Simulation summary

[BEEF-vdW] (1 1 1)-oriented K₂VBr₆ surface [Fm3̄m, no. 225], t_film = 11.7 Å: near-Fermi-level density of states (DOS, window half-width ≈ 0.2 eV) = 0.615 states/eV per atom, spin polarization P close to the Fermi level = 99.99 %, largest local spin magnetic moment μ_spin = 1.103 μ_B
[vdW-DF-cx] Hf3PTe3 [P21/m], (010) surface, 7.6 Å film (remark: doubtful): near-Fermi-level density of states (DOS, window half-width ≈ 0.2 eV) = 0.478 states/eV per atom
[PBEsol] Co7Ga3 [C2/m], (100) surface, 11.3 Å film (remark: doubtful: the cells may differ in a second way, such as a distortion that only some of them made, so their differences needn't come from the stated change): near-Fermi-level density of states (DOS, window half-width ≈ 0.2 eV) = 1.041 states/eV per atom, spin polarization P close to the Fermi level = -50.43 %, largest local spin magnetic moment μ_spin = 1.536 μ_B
[GAM] (101̄1)-oriented CaMg₆Zn₆ surface [P6/mmm, no. 191], t_film = 12.6 Å (remark: doubtful): near-Fermi-level density of states (DOS, window half-width ≈ 0.2 eV) = 0.370 states/eV per atom
[TASK] RuO₂ [C2/m, no. 12]: near-Fermi-level density of states (DOS, window half-width ≈ 0.2 eV) = 0.482 states/eV per atom
[r2SCAN] (1 0 1)-oriented ZrNi₂Ge₃ surface [I4/mmm, no. 139], t_film = 7.7 Å: near-Fermi-level density of states (DOS, window half-width ≈ 0.2 eV) = 0.631 states/eV per atom
[HSE06] Sc₂PdAg [Fm3̄m, no. 225]: near-Fermi-level density of states (DOS, window half-width ≈ 0.2 eV) = 0.591 states/eV per atom, average Fermi velocity = 6.560 10⁵ m/s
[BEEF-vdW] (1 0 1)-oriented Ta₄GeSi surface [P4/mcc, no. 124], t_film = 3.9 Å: near-Fermi-level density of states (DOS, window half-width ≈ 0.2 eV) = 0.853 states/eV per atom
[r2SCAN] (1 0 0)-oriented Fe₂TlSe₂ surface [I4/mmm, no. 139], t_film = 5.4 Å: near-Fermi-level density of states (DOS, window half-width ≈ 0.2 eV) = 0.413 states/eV per atom, spin polarization P close to the Fermi level = -58.39 %, largest local spin magnetic moment μ_spin = 2.987 μ_B
[vdW-DF2] (1 0 0)-oriented NdRu₂Ge₂ surface [I4/mmm, no. 139], t_film = 4.2 Å: near-Fermi-level density of states (DOS, window half-width ≈ 0.2 eV) = 1.089 states/eV per atom
[PBEsol] ScRu₄Sn₃ [I4/mmm, no. 139]: near-Fermi-level density of states (DOS, window half-width ≈ 0.2 eV) = 0.206 states/eV per atom, arithmetic mean of the Voigt and Reuss shear moduli = 101.9 GPa, E_VRH = 260.5 GPa, C11 = 333.1 GPa, C12 = 129.7 GPa, C13 = 125.6 GPa
[r2SCAN] Nb5Mo4Co [P4/mmm], (110) surface, 9.0 Å film: near-Fermi-level density of states (DOS, window half-width ≈ 0.2 eV) = 0.775 states/eV per atom, spin polarization P close to the Fermi level = -0.58 %, largest local spin magnetic moment μ_spin = 1.699 μ_B
[r2SCAN] ZrNbSb [I4/mmm], (001) surface, 22.3 Å film: near-Fermi-level density of states (DOS, window half-width ≈ 0.2 eV) = 0.643 states/eV per atom
[PBEsol] HfNiSi₃ [Cmmm, no. 65]: near-Fermi-level density of states (DOS, window half-width ≈ 0.2 eV) = 0.203 states/eV per atom
[optB88-vdW] (0 1 0)-oriented Hf₂ZrIn₃ surface [Cmmm, no. 65], t_film = 19.7 Å (remark: doubtful): near-Fermi-level density of states (DOS, window half-width ≈ 0.2 eV) = 0.691 states/eV per atom
[HSE06] (101̄1)-oriented Ru₂Rh surface [P3̄m1, no. 164], t_film = 9.2 Å: near-Fermi-level density of states (DOS, window half-width ≈ 0.2 eV) = 0.959 states/eV per atom
[r2SCAN] (1 0 1)-oriented Hf₄SnGe surface [P4/mcc, no. 124], t_film = 6.3 Å: near-Fermi-level density of states (DOS, window half-width ≈ 0.2 eV) = 0.727 states/eV per atom
[vdW-DF-cx] (0 0 1)-oriented Pd₃AuSn surface [C2/c, no. 15], t_film = 9.2 Å: near-Fermi-level density of states (DOS, window half-width ≈ 0.2 eV) = 0.476 states/eV per atom
[vdW-DF3-opt2] BaSrCu2Si2, (11-20) film, about 8 Å thick, with La for the outermost Ba: near-Fermi-level density of states (DOS, window half-width ≈ 0.2 eV) = 0.774 states/eV per atom
[r²SCAN+rVV10] (1 1 0)-oriented RuNi₄Al₅ surface [P4/mmm, no. 123], t_film = 8.3 Å: near-Fermi-level density of states (DOS, window half-width ≈ 0.2 eV) = 0.544 states/eV per atom
[r2SCAN] VAl₅, (101̄0)-oriented slab, film thickness ca. 13 Å, Miller–Bravais indices {11-20} in the hexagonal parent, Ga substitution at the outermost Al positions (remark: doubtful): near-Fermi-level density of states (DOS, window half-width ≈ 0.2 eV) = 0.389 states/eV per atom, spin polarization P close to the Fermi level = -4.61 %, largest local spin magnetic moment μ_spin = 2.529 μ_B
[r²SCAN+D3(BJ)+SOC] (112̄0)-oriented TiAuAl surface [P6₃/mmc, no. 194], t_film = 6.6 Å: near-Fermi-level density of states (DOS, window half-width ≈ 0.2 eV) = 0.959 states/eV per atom
[HSE06] (0 1 0)-oriented Ta₃Mo surface [P2₁/m, no. 11], t_film = 9.2 Å: near-Fermi-level density of states (DOS, window half-width ≈ 0.2 eV) = 0.723 states/eV per atom
[PBEsol] MgRuRhSi [F-43m]: near-Fermi-level density of states (DOS, window half-width ≈ 0.2 eV) = 0.306 states/eV per atom, average Fermi velocity = 7.490 10⁵ m/s, arithmetic mean of the Voigt and Reuss shear moduli = 103.8 GPa, E_VRH = 266.8 GPa, C11 = 372.2 GPa, C12 = 125.2 GPa
[r2SCAN] (1 0 0)-oriented Nb₅V surface [C2/m, no. 12], t_film = 4.8 Å: near-Fermi-level density of states (DOS, window half-width ≈ 0.2 eV) = 0.721 states/eV per atom
[LDA] (1 1 0)-oriented SrGa₂Al surface [Pnma, no. 62], t_film = 9.1 Å: near-Fermi-level density of states (DOS, window half-width ≈ 0.2 eV) = 0.464 states/eV per atom
[r2SCAN] AgCu₃, (110)-oriented slab, ~8 Å thick ({100} of the parent cubic lattice), outermost Ag replaced by Rh: near-Fermi-level density of states (DOS, window half-width ≈ 0.2 eV) = 0.454 states/eV per atom
[PBEsol] TiPdIn, (101̄0)-oriented slab, t ≈ 8 Å, outermost In atoms replaced with Zn: near-Fermi-level density of states (DOS, window half-width ≈ 0.2 eV) = 1.324 states/eV per atom
[HSE06] NbAu2Ag [R3m], (11-20) surface, 7.3 Å film: near-Fermi-level density of states (DOS, window half-width ≈ 0.2 eV) = 0.379 states/eV per atom
[PBEsol] (1 1 0)-oriented Pd₂Ag₂Al surface [I4/mmm, no. 139], t_film = 6.1 Å (remark: doubtful): near-Fermi-level density of states (DOS, window half-width ≈ 0.2 eV) = 0.285 states/eV per atom
[HSE06] (1 0 0)-oriented MgLaGa₂Al surface [I4̄m2, no. 119], t_film = 8.6 Å: near-Fermi-level density of states (DOS, window half-width ≈ 0.2 eV) = 0.459 states/eV per atom
[HSEsol] (1 1 0)-oriented MnCo₃Al₄ surface [P4/mmm, no. 123], t_film = 4.0 Å: near-Fermi-level density of states (DOS, window half-width ≈ 0.2 eV) = 0.244 states/eV per atom, largest local spin magnetic moment μ_spin = 3.954 μ_B